Simulation summary

vacuum-separated HfO₂ (111) slab containing 5 cation planes and constructed from the non-centrosymmetric orthorhombic structure (space group Pca2_1), polar axis c, with 1 × (O²⁻ added on the positive face and O²⁻ taken off on the negative face) per 45 Å² cell
functional: r²SCAN on r²SCAN+rVV10 geometries
remark: not checked against measurements
energy of the uncleaved crystal above the bulk monoclinic phase (space group P21/c): 61.7 meV per cation
vacuum level (VL) offset of the +P face with respect to the −P face: 0.85 eV

atomic Cl on the β-Si₃N₄(101̄0) surface carrying 4.5 NH₂ and 4.5 NH per nm², at an adsorbate coverage of 0.76 per square nanometre
functional: ωB97M-V//r²SCAN+rVV10
remark: not checked against measurements
E_ads (negative for stable adsorption): -0.82 eV
energy of adsorption from half an isolated Cl₂ molecule: 0.43 eV

gaseous (hexafluoroacetylacetonato)(vinyltrimethylsilane)copper (Cu(hfac)(vtms)), C atom (bonded to H and 2 C), molecule in vacuo
functional: PBEsol ΔSCF on r²SCAN+rVV10 geometries
remark: its lab check passed, but lacked some of these elements
binding energy E_b of the carbon 1s level with respect to the vacuum level on a scale anchored to one measured peak: 290.74 eV
ΔE_B(C 1s) relative to C bound to 4 H in CH₄(g): -0.10 eV

amorphous InGaZnO4, O atom (bonded to 1 In, 1 Ga and 1 Zn; 3.19 Å from the defect) at interstitial H (charge -1; as H on metal; nearest metals In at 1.8 Å, In at 2.0 Å, Ga at 3.0 Å, Ga at 3.0 Å and In at 3.1 Å)
functional: LAK on r²SCAN geometries
remark: such values missed their lab check; a learned potential made the glass; usually not the lowest form at this charge; includes a lasting rearrangement of the glass
¹⁷O C_Q: 3.71 MHz

4H-silicon carbide, interstitial Ti atom, 4H polytype, charge +1, spin 3/2, about C3v symmetry, nucleus: Si with 4 C at 1.86 to 1.97 Å and 1 Ti at 2.47 Å, 2.47 Å from the atom with the most spin, mean of 3 alike
functional: HSE06
remark: the isotropic part lacks core polarization
A_iso(²⁹Si): 9.39 MHz
axial spin-dipolar term b of the ²⁹Si A-tensor (A∥ = a_iso + 2b): 0.34 MHz

amorphous gallium-zinc oxide (1:5 Ga:Zn), O atom (bonded to 4 Zn; 2.64 Å from the defect) at an O vacancy holding one H (charge +1; as H on metal; the missing O was bonded to 4 Zn; nearest metals Zn at 1.7 Å, Zn at 2.1 Å, Zn at 2.8 Å, Zn at 3.2 Å and Zn at 3.6 Å)
functional: LAK on r²SCAN geometries
remark: such values missed their lab check; a learned potential made the glass; includes a lasting rearrangement of the glass
¹⁷O C_Q: 1.65 MHz

vacuum-separated ZrO₂ (111) slab containing 3 cation planes and constructed from the non-centrosymmetric orthorhombic structure (space group Pca2_1), polarization along c, 1 OH⁻ adsorbed on the positive surface and 1 H⁺ on the negative surface per 46 Å² cell
functional: r²SCAN+rVV10
remark: not checked against measurements
⟨d(M–OH)⟩ for μ_2-OH on the P− face: 2.22 Å
average net Bader charge of 2-fold cation-coordinated OH at the negative polar surface: -0.72 e

α-cristobalite SiO₂(101) with 4.9 single Si-OH groups per nm², reaction O-GaMe2* + O3 → O-GaMe(CH2-OOOH)* (oxidant's insertion; following O-H* + GaMe3 → O-GaMe2* + CH4; the grafted Ga is bonded to one O and one OH of the surface), in-plane supercell area 1.63 nm²
functional: transition-state theory on rev-vdW-DF2//r²SCAN+rVV10
remark: not checked against measurements; one determinant describes ozone poorly
log₁₀ of the rate of crossing the barrier from the gas, per free site, in s⁻¹, at p = 1 Torr and T = 100 °C: -4.2
log₁₀ of the rate of crossing the barrier from the gas, per free site, in s⁻¹, at p = 1 Torr and T = 200 °C: -2.9
log₁₀ of the rate of crossing the barrier from the gas, per free site, in s⁻¹, at p = 1 Torr and T = 300 °C: -2.1
log₁₀ of the rate of crossing the barrier from the gas, per free site, in s⁻¹, at p = 1 Torr and T = 400 °C: -1.4